compound & symmetry & system & method & remark & formation energy [eV/atom] \\
\hline
MgCdCo$_2$Ni$_2$In$_2$ & P$\bar{4}$m2 & 1/1 SL & DFT (r2SCAN) & doubtful & 0.01 \\